Simulation summary

rev-vdW-DF2 run on ClF3 adsorbed on bare Ta(110), coverage 0.81 per nm², reacted: split into Cl (on Ta) and 3 × F (on Ta), 3 Cl-F bonds opened finished: shortest bond from adsorbate Cl to surface Ta = 2.58 Å